Calculated properties

r²SCAN-D4//ωB97X-D3(BJ) run on exit-channel complex of the gas-phase WBr5 + Al(C2H5)3 → W(C2H5)Br4 + Al(C2H5)2Br ligand exchange, doublet state (remark: not checked against measurements; strong spin-orbit coupling is left out) finished: H(298 K) − ΣH(free reactants, 298 K) = -151.3 kJ mol⁻¹
ωB97M-V//ωB97X-D3(BJ) run on reactant complex of the gas-phase abstraction Ru(CH2CHCH2)2(cod) + CH3 → Ru(cyclo[CH2CH2CHCHCH2CHCHCH])(CH2CHCH2)2 + CH4, doublet; cod: 1,5-cyclooctadiene (remark: not checked against measurements) finished: H(298 K) − ΣH(free reactants, 298 K) = -3.2 kJ mol⁻¹
PBE0-D3(BJ)//ωB97X-D3(BJ) run on prereaction complex for the ligand exchange ScBr3(g) + GeH4(g) → ScHBr2(g) + GeH3Br(g), in the singlet electronic state (remark: not checked against measurements) finished: H(298 K) − ΣH(free reactants, 298 K) = -43.6 kJ mol⁻¹
PBE0-D3(BJ)//ωB97X-D3(BJ) run on reactant complex of the gas-phase abstraction Ru(chd)(CO)3 + O → Ru(cyclo[CH2CHCHCHCHCH])(CO)3 + OH, triplet; chd: 1,3-cyclohexadiene (remark: not checked against measurements) finished: H(298 K) − ΣH(free reactants, 298 K) = -111.3 kJ mol⁻¹
ωB97M-V//ωB97X-D3(BJ) run on gas-phase adduct of ScBr3 with CH3SH preceding protonolysis to Sc(CH3S)Br2 and HBr, in the singlet electronic state (remark: not checked against measurements) finished: H(298 K) − ΣH(free reactants, 298 K) = -112.3 kJ mol⁻¹
PW6B95-D3(BJ)//ωB97X-D3(BJ) run on exit-channel complex of the gas-phase ZrF4 + TiCl4 → ZrClF3 + TiCl3F ligand exchange, in the singlet electronic state (remark: not checked against measurements) finished: H(298 K) − ΣH(free reactants, 298 K) = -50.9 kJ mol⁻¹
ωB97M-V//ωB97X-D3(BJ) run on pre-reaction complex of the gas-phase protolysis YCl3 + (CH3)3CNH2 → Y((CH3)3CNH)Cl2 + HCl, in the singlet electronic state (remark: not checked against measurements) finished: H(298 K) − ΣH(free reactants, 298 K) = -164.0 kJ mol⁻¹
PW6B95-D3(BJ)//ωB97X-D3(BJ) run on reactant-side complex on the gas-phase abstraction pathway from Nb(CH3O)5 + O to Nb(CH3O)4(HCHO) + OH, multiplicity = 3 (remark: not checked against measurements) finished: H(298 K) − ΣH(free reactants, 298 K) = -73.3 kJ mol⁻¹
ωB97M-V//ωB97X-D3(BJ) run on gas-phase adduct of TiBr4 with CH3SH preceding protonolysis to Ti(CH3S)Br3 and HBr, in the singlet electronic state (remark: not checked against measurements) finished: H(298 K) − ΣH(free reactants, 298 K) = -30.2 kJ mol⁻¹
PW6B95-D3(BJ)//ωB97X-D3(BJ) run on reactant complex of the gas-phase ligand exchange Ti(N(CH3)2)3Cp + Zn(C2H5)2 → Ti(N(CH3)2)2(C2H5)Cp + Zn(N(CH3)2)(C2H5), in the singlet electronic state (remark: not checked against measurements) finished: H(298 K) − ΣH(free reactants, 298 K) = -39.0 kJ mol⁻¹
PW6B95-D3(BJ)//ωB97X-D3(BJ) run on ligand-transfer intermediate in the gas-phase reaction IrCl(CO)3 + Si2H6 → IrH(CO)3 + SiH3SiH2Cl, 2S+1 = 1, sole reacting bonds present: Ir–Cl (reactant side), Ir–H (product side) (remark: not checked against measurements) finished: H(298 K) − ΣH(free reactants, 298 K) = -48.1 kJ mol⁻¹
PBE0-D3(BJ)//ωB97X-D3(BJ) run on product complex of the gas-phase reaction Mo(N(CH3)2)4 + C6H5OH → Mo(OC6H5)(N(CH3)2)3 + HN(CH3)2, singlet; second reactant: a molecular model of a phenolic hydroxyl; surface modeled: an oxidised carbon mask, or a resist (remark: not checked against measurements) finished: H(298 K) − ΣH(free reactants, 298 K) = -62.7 kJ mol⁻¹
r²SCAN-D4//ωB97X-D3(BJ) run on product complex of the gas-phase protolysis Hf(N(CH3)2)4 + HCOOH → Hf(N(CH3)2)3(HCOO) + HN(CH3)2, in the singlet electronic state (remark: not checked against measurements) finished: H(298 K) − ΣH(free reactants, 298 K) = -184.3 kJ mol⁻¹
ωB97M-V//ωB97X-D3(BJ) run on reactant complex of the gas-phase abstraction Ir(Me-amd)(CO)2 + O → Ir(CH3NC(CH3)NCH2)(CO)2 + OH, triplet; Me-amd: N,N'-dimethylacetamidinate (remark: not checked against measurements) finished: H(298 K) − ΣH(free reactants, 298 K) = -113.4 kJ mol⁻¹
PW6B95-D3(BJ)//ωB97X-D3(BJ) run on reactant complex of the gas-phase protolysis WHCp2F + HF → WCp2F2 + H2, in the singlet electronic state (remark: not checked against measurements) finished: H(298 K) − ΣH(free reactants, 298 K) = -58.3 kJ mol⁻¹
r²SCAN-D4//ωB97X-D3(BJ) run on the reactant complex of the gas-phase oxidative addition Cu(hfac) + CH3OH → CuH(CH3O)(hfac), singlet; hfac: hexafluoroacetylacetonate (remark: not checked against measurements) finished: H(298 K) − ΣH(free reactants, 298 K) = -100.5 kJ mol⁻¹
ωB97M-V//ωB97X-D3(BJ) run on the reactant complex of the gas-phase insertion Ta(CH3)3Cl2 + SiHCl → Ta(SiHClCH3)(CH3)2Cl2, singlet (remark: not checked against measurements) finished: H(298 K) − ΣH(free reactants, 298 K) = -72.9 kJ mol⁻¹
PBE0-D3(BJ)//ωB97X-D3(BJ) run on the reactant complex of the gas-phase oxidative addition CuCp + CH3CH2I → Cu(C2H5)CpI, singlet (remark: not checked against measurements) finished: H(298 K) − ΣH(free reactants, 298 K) = -115.9 kJ mol⁻¹
PBE0-D3(BJ)//ωB97X-D3(BJ) run on reactant complex of the gas-phase abstraction Al(CH3CH(CH3)O)(CH3)2 + NH2 → Al(CH3C(CH3)O)(CH3)2 + NH3, doublet state (remark: not checked against measurements) finished: H(298 K) − ΣH(free reactants, 298 K) = -121.5 kJ mol⁻¹
r²SCAN-D4//ωB97X-D3(BJ) run on reactant complex of the gas-phase ligand exchange Ni(acac)2 + SiCl4 → Ni(acac)Cl + SiCl3OC(CH3)(CHC(CH3)(O)), triplet; acac: acetylacetonate (remark: not checked against measurements; a ground state's spin is unsure) finished: H(298 K) − ΣH(free reactants, 298 K) = -23.1 kJ mol⁻¹
ωB97M-V//ωB97X-D3(BJ) run on the reactant complex of the gas-phase protolysis HfI4 + CH3CH(CH3)OH → Hf(CH3CH(CH3)O)I3 + HI, singlet (remark: not checked against measurements) finished: H(298 K) − ΣH(free reactants, 298 K) = -89.5 kJ mol⁻¹
PW6B95-D3(BJ)//ωB97X-D3(BJ) run on exit-channel complex of the gas-phase SnCl2 + BBr3 → SnBrCl + BBr2Cl ligand exchange, in the singlet electronic state (remark: not checked against measurements) finished: H(298 K) − ΣH(free reactants, 298 K) = -50.8 kJ mol⁻¹
PW6B95-D3(BJ)//ωB97X-D3(BJ) run on reactant complex of the gas-phase protolysis Al(CH3CH(CH3)O)(CH3)(OH) + H2O → Al(CH3CH(CH3)O)(OH)2 + CH4, in the singlet electronic state (remark: not checked against measurements) finished: H(298 K) − ΣH(free reactants, 298 K) = -71.0 kJ mol⁻¹
PW6B95-D3(BJ)//ωB97X-D3(BJ) run on an intermediate of the gas-phase ligand exchange Ru(acac)3 + BH3 → RuH(acac)2 + BH2OC(CH3)(CHC(CH3)(O)), doublet, with both the old and the new bonds; acac: acetylacetonate (remark: not checked against measurements) finished: H(298 K) − ΣH(free reactants, 298 K) = -76.0 kJ mol⁻¹
PBE0-D3(BJ)//ωB97X-D3(BJ) run on reactant complex of the gas-phase protolysis Ru(EtCp)(dmpd) + HCOOH → Ru(HCOO)(dmpd) + EtCpH, singlet; EtCpH: 1-ethylcyclopentadiene, dmpd: 2,4-dimethylpentadienyl (remark: not checked against measurements) finished: H(298 K) − ΣH(free reactants, 298 K) = -40.4 kJ mol⁻¹
ωB97M-V//ωB97X-D3(BJ) run on reactant complex of the gas-phase protolysis Ni(tmeda)ClF + HF → Ni(tmeda)F2 + HCl, triplet; tmeda: tetramethylethylenediamine (remark: not checked against measurements) finished: H(298 K) − ΣH(free reactants, 298 K) = -72.8 kJ mol⁻¹
ωB97M-V//ωB97X-D3(BJ) run on reactant-side complex on the gas-phase abstraction pathway from IrH(CO)4 + O to Ir(CO)4 + OH, multiplicity = 3 (remark: not checked against measurements; strong spin-orbit coupling is left out) finished: H(298 K) − ΣH(free reactants, 298 K) = -25.7 kJ mol⁻¹
PW6B95-D3(BJ)//ωB97X-D3(BJ) run on reactant complex of the gas-phase protolysis Ta((CH3)3CN)(N(CH3)2)3 + N2H4 → Ta((CH3)3CN)(N(CH3)2)2(NH2NH) + HN(CH3)2, in the singlet electronic state (remark: not checked against measurements) finished: H(298 K) − ΣH(free reactants, 298 K) = -39.5 kJ mol⁻¹
r²SCAN-D4//ωB97X-D3(BJ) run on the reactant complex of the gas-phase protolysis RhCl3 + CH3CH(CH3)OH → Rh(CH3CH(CH3)O)Cl2 + HCl, singlet (remark: not checked against measurements; a ground state's spin is unsure) finished: H(298 K) − ΣH(free reactants, 298 K) = -111.0 kJ mol⁻¹
PBE0-D3(BJ)//ωB97X-D3(BJ) run on intermediate of the gas-phase oxidative addition TaHCp2 + N2H4 → TaH(NH2)2Cp2, triplet state, old and new bonds both present (remark: not checked against measurements; strong spin-orbit coupling is left out) finished: H(298 K) − ΣH(free reactants, 298 K) = 67.2 kJ mol⁻¹
r²SCAN-D4//ωB97X-D3(BJ) run on the reactant complex of the gas-phase ligand exchange MoF5 + SiH2I2 → MoF4I + SiH2FI, doublet (remark: not checked against measurements) finished: H(298 K) − ΣH(free reactants, 298 K) = -32.1 kJ mol⁻¹
ωB97M-V//ωB97X-D3(BJ) run on reactant complex of the gas-phase oxidative addition Ru(acac)2(CO) + N2H4 → Ru(acac)2(NH2)2(CO), singlet; acac: acetylacetonate (remark: not checked against measurements) finished: H(298 K) − ΣH(free reactants, 298 K) = -145.1 kJ mol⁻¹